Calculated properties

fluorinated monoclinic HfO2(-111), with 18.3 F per nm², reaction Hf(NMe2)2* + 2 F* → Hf vacancy + HfF2(NMe2)2(g) at a top Hf atom (originally bonded to 6 F; already out on the surface, 6.3 Å from its lattice site), in a rebuilt form of the surface, 1.31 nm² cell; r2SCAN+rVV10 (remark: not checked against measurements; includes a rearrangement of the surface; the surface has many rebuilt forms, and lower ones may exist; the surface is metastable, as it has a lower form); desorption energy of the etch product: 3.10 eV